Calculated properties

formula; symmetry; case; theory; harmonic average of the effective mass of holes over crystal directions [m_0]
cubic Ag₃InTiSe₄; P4̄3m; -; M06-SX; 0.590
hexagonal TeAsCl; P6₃mc; 2D form, 2 monolayers; DFT-LDA; 0.840